DFT results

[DFT-LDA] Pt₃Fe (P4/mmm), Co-for-Fe substitution (Co(Fe)), substituted fraction x = 1/8: electronic DOS in a window of about ±0.4 eV centered on the Fermi energy = 1.079 states/eV per atom, spin polarization ratio near the Fermi energy = 3.47 %, net spin magnetisation per cell = 1.305 μ_B, highest spin moment of any atom = 3.033 μ_B
[DFT (PBEsol)] PtNiSi₂ (Pmn2₁), Fe-for-Ni substitution (Fe(Ni)), x_Fe = 25%: electronic DOS in a window of about ±0.4 eV centered on the Fermi energy = 0.305 states/eV per atom